Simulation summary

NbF₅* → NbF₄* + F* on the Si-terminated NbSi₂(10-12) surface with 3.3 N(CH₃)₂/nm² preadsorbed, slab cell with a surface area of 1.53 nm² | harmonic transition-state theory on r2SCAN+rVV10//rev-vdW-DF2 (remark: the same calculation in rev-vdW-DF2 missed its lab check on clean surfaces' barriers; the surface itself rearranges; an adsorbed state may be short-lived; the search may have missed a lower arrangement of the layer; may be too fast, as any rise to the separated fragments isn't counted) | base-10 logarithm of the forward reaction rate constant in s⁻¹ at 200 °C 12.7 | base-10 logarithm of the forward reaction rate constant in s⁻¹ at 300 °C 12.7 | base-10 logarithm of the forward reaction rate constant in s⁻¹ at 400 °C 12.6
CH₃OH* → CH₃O* + H* on EtCp-precovered Mo(110) (2.3 EtCp/nm²), slab cell with a surface area of 1.75 nm² | harmonic transition-state theory on optB88-vdW//rev-vdW-DF2 (remark: the same calculation in rev-vdW-DF2 missed its lab check on clean surfaces' barriers) | base-10 logarithm of the forward reaction rate constant in s⁻¹ at 200 °C 9.3 | base-10 logarithm of the forward reaction rate constant in s⁻¹ at 300 °C 9.8 | base-10 logarithm of the forward reaction rate constant in s⁻¹ at 400 °C 10.1 | base-10 logarithm of the per-site reverse rate constant in s⁻¹ at 300 °C and unit coverages -2.1 | log10 of the reactive sticking probability at 300 °C, assuming no blocking by the layer -1.5
reaction Ir(cod)(Cp)* + O* → Ir(Cp)* + cyclo[CH(O)CH2CH2CHCHCH2CH2CH]* on Ir(211), cod: 1,5-cyclooctadiene | harmonic transition-state theory on rev-vdW-DF2 (remark: this method missed its lab check on barriers; an adsorbate's ring lies on the surface, and has nearly left its metal; the saddle is only one stage's, and another may be higher; the barrier may be far too high, as the path may not begin at the reactant's lowest pose; DFT didn't follow the whole path) | log₁₀(k1/s⁻¹), forward step, per site with θ = 1 for each adsorbed reactant, T = 200 °C -22.5 | log₁₀(k1/s⁻¹), forward step, per site with θ = 1 for each adsorbed reactant, T = 300 °C -16.4 | log₁₀(k1/s⁻¹), forward step, per site with θ = 1 for each adsorbed reactant, T = 400 °C -12.2
dissociation of adsorbed AlCl₃ into AlCl₂* and Cl* on the Al/Ni-terminated (110) surface of NiAl at an EtCp precoverage of 3.0 nm⁻², slab cell with a surface area of 1.64 nm² | harmonic transition-state theory on r2SCAN+rVV10//rev-vdW-DF2 (remark: the same calculation in rev-vdW-DF2 missed its lab check on clean surfaces' barriers; may be too fast, as any rise to the separated fragments isn't counted) | base-10 logarithm of the forward reaction rate constant in s⁻¹ at 200 °C 6.1 | base-10 logarithm of the forward reaction rate constant in s⁻¹ at 300 °C 7.3 | base-10 logarithm of the forward reaction rate constant in s⁻¹ at 400 °C 8.0
HfH(NH₂)F* dissociation into HfHF* and NH₂* on the Hf/N-terminated HfN(100) surface | harmonic transition-state theory on r2SCAN+rVV10//rev-vdW-DF2 (remark: the same calculation in rev-vdW-DF2 missed its lab check on barriers) | base-10 logarithm of the forward reaction rate constant in s⁻¹ at 200 °C -0.6 | base-10 logarithm of the forward reaction rate constant in s⁻¹ at 300 °C 1.8 | base-10 logarithm of the forward reaction rate constant in s⁻¹ at 400 °C 3.5 | base-10 logarithm of the per-site reverse rate constant in s⁻¹ at 300 °C and unit coverages 8.9
the reaction TaF5* → TaF4* + F* on Al-terminated Al3Ta(110) precovered with 7.2 CH3 per nm², 1.4 nm² cell | harmonic transition-state theory on optB88-vdW//rev-vdW-DF2 (remark: the same calculation in rev-vdW-DF2 missed its lab check on clean surfaces' barriers; an adsorbed state may be short-lived; the layer has a lower arrangement that the search missed; the saddle has no imaginary mode on a rigid slab; the layer rearranges into a lower form than its reference; may be too fast, as any rise to the separated fragments isn't counted) | base-10 logarithm of the forward reaction rate constant in s⁻¹ at 200 °C 9.4 | base-10 logarithm of the forward reaction rate constant in s⁻¹ at 300 °C 10.0 | base-10 logarithm of the forward reaction rate constant in s⁻¹ at 400 °C 10.4
reaction Rh(EtCp)(cod)* + O* → Rh(cod)* + cyclo[C(CH2CH3)CH(O)CHCHCH]* on Rh(100), cod: 1,5-cyclooctadiene | harmonic transition-state theory on rev-vdW-DF2 (remark: this method missed its lab check on barriers; an adsorbed state has a lower form, perhaps behind a barrier; only an estimate, as no saddle converged) | log₁₀(k1/s⁻¹), forward step, per site with θ = 1 for each adsorbed reactant, T = 200 °C 5.2 | log₁₀(k1/s⁻¹), forward step, per site with θ = 1 for each adsorbed reactant, T = 300 °C 6.6 | log₁₀(k1/s⁻¹), forward step, per site with θ = 1 for each adsorbed reactant, T = 400 °C 7.5
the reaction Ni(tmeda)Cl2* + Al(CH3)2* → Ni(tmeda)Cl* + Al(CH3)2Cl* on Al-terminated Ni2Al3(10-11), tmeda: tetramethylethylenediamine | harmonic transition-state theory on RPBE//rev-vdW-DF2 (remark: a lower path, on which other bonds change too, may exist; a much lower path may exist) | log₁₀(k1/s⁻¹), forward step, per site with θ = 1 for each adsorbed reactant, T = 200 °C 0.0 | log₁₀(k1/s⁻¹), forward step, per site with θ = 1 for each adsorbed reactant, T = 300 °C 2.3 | log₁₀(k1/s⁻¹), forward step, per site with θ = 1 for each adsorbed reactant, T = 400 °C 3.9 | base-10 logarithm of the per-site reverse rate constant in s⁻¹ at 300 °C and unit coverages -3.5
the reaction CuI* + Al* → AlI* + Cu* on Cu(111) | harmonic transition-state theory on rev-vdW-DF2 (remark: this method missed its lab check on barriers; the saddle is only one stage's, and another may be higher; a lower minimum lies just before the saddle; DFT didn't follow the whole path) | log₁₀(k1/s⁻¹), forward step, per site with θ = 1 for each adsorbed reactant, T = 200 °C 13.0 | log₁₀(k1/s⁻¹), forward step, per site with θ = 1 for each adsorbed reactant, T = 300 °C 13.0 | log₁₀(k1/s⁻¹), forward step, per site with θ = 1 for each adsorbed reactant, T = 400 °C 12.9
elementary step *SiH₃CH₃ → *SiH₂CH₃ + *H on the Ni/Si-terminated (010) facet of NiSi in the cell setting with b < a < c | harmonic transition-state theory on rev-vdW-DF2 (remark: this method missed its lab check on barriers; the barrier may be too low, as DFT didn't follow the whole path) | base-10 logarithm of the forward reaction rate constant in s⁻¹ at 200 °C 12.1 | base-10 logarithm of the forward reaction rate constant in s⁻¹ at 300 °C 12.3 | base-10 logarithm of the forward reaction rate constant in s⁻¹ at 400 °C 12.5 | log10 of the reaction probability per incident gas molecule at 300 °C 0.0
dissociation of adsorbed HCOOH into CHOH* and O* on Ru(10-15) carrying 0.6 p-cymene per nm², 1.69 nm² cell, cymene: p-cymene | harmonic transition-state theory on RPBE//rev-vdW-DF2 (remark: an adsorbed state may be short-lived; the barrier may be far too high, as the path may not begin at the reactant's lowest pose; the search may have missed a lower arrangement of the layer) | base-10 logarithm of the forward reaction rate constant in s⁻¹ at 200 °C 4.7 | base-10 logarithm of the forward reaction rate constant in s⁻¹ at 300 °C 6.1 | base-10 logarithm of the forward reaction rate constant in s⁻¹ at 400 °C 7.1
Cl abstraction from adsorbed SiCl₂OC(CH₃)(CHC(CH₃)(O)) to give adsorbed SiClOC(CH₃)(CHC(CH₃)(O)) and adsorbed Cl on the Sc/Si-terminated ScSi(010) surface (axes c < a < b) | harmonic transition-state theory on RPBE//rev-vdW-DF2 | base-10 logarithm of the forward reaction rate constant in s⁻¹ at 200 °C 12.2 | base-10 logarithm of the forward reaction rate constant in s⁻¹ at 300 °C 12.3 | base-10 logarithm of the forward reaction rate constant in s⁻¹ at 400 °C 12.4 | base-10 logarithm of the per-site reverse rate constant in s⁻¹ at 300 °C and unit coverages 2.7
the reaction Ti(C6H6)* → Ti* + C6H6* on N/Ti-terminated TiN(100) | harmonic transition-state theory on RPBE//rev-vdW-DF2 | base-10 logarithm of the forward reaction rate constant in s⁻¹ at 200 °C -8.4 | base-10 logarithm of the forward reaction rate constant in s⁻¹ at 300 °C -4.6 | base-10 logarithm of the forward reaction rate constant in s⁻¹ at 400 °C -1.9 | base-10 logarithm of the per-site reverse rate constant in s⁻¹ at 300 °C and unit coverages 11.9
reaction Cu(hfac)(cod)* → Cu(cyclo[CCH₂CH₂CHCHCH₂CH₂CH])(hfac)* + H* on Al-terminated θ-CuAl₂(001) precovered with 3.8 C₂H₅ per nm², 1.83 nm² cell, cod: 1,5-cyclooctadiene, hfac: hexafluoroacetylacetonate | harmonic transition-state theory on rev-vdW-DF2 (remark: this method missed its lab check on clean surfaces' barriers; the layer rearranges into a higher form than its reference, and a lower one may exist; an adsorbed state may be short-lived; it may split as it lands; the barrier may be too high, as the path starts above the reactants' lowest state; the surface itself rearranges; may be too fast, as any rise to the separated fragments isn't counted) | base-10 logarithm of the forward reaction rate constant in s⁻¹ at 200 °C 0.2 | base-10 logarithm of the forward reaction rate constant in s⁻¹ at 300 °C 2.3 | base-10 logarithm of the forward reaction rate constant in s⁻¹ at 400 °C 3.8
*RuHCl₃ → *RuCl₃ + *H on the Al/Ru-terminated RuAl(110) facet | harmonic transition-state theory on optB88-vdW//rev-vdW-DF2 (remark: the same calculation in rev-vdW-DF2 missed its lab check on barriers) | base-10 logarithm of the forward reaction rate constant in s⁻¹ at 200 °C 8.6 | base-10 logarithm of the forward reaction rate constant in s⁻¹ at 300 °C 9.4 | base-10 logarithm of the forward reaction rate constant in s⁻¹ at 400 °C 9.9 | base-10 logarithm of the per-site reverse rate constant in s⁻¹ at 300 °C and unit coverages 10.9
Rh(PF₃)* → Rh* + PF₃* (RhAl(110), Al/Rh-terminated, precovered with 4.0 Al(CH₃) nm⁻²), slab cell with a surface area of 1.01 nm² | harmonic transition-state theory on optB88-vdW//rev-vdW-DF2 (remark: the same calculation in rev-vdW-DF2 missed its lab check on clean surfaces' barriers) | base-10 logarithm of the forward reaction rate constant in s⁻¹ at 200 °C 3.1 | base-10 logarithm of the forward reaction rate constant in s⁻¹ at 300 °C 4.9 | base-10 logarithm of the forward reaction rate constant in s⁻¹ at 400 °C 6.1 | base-10 logarithm of the per-site reverse rate constant in s⁻¹ at 300 °C and unit coverages 2.8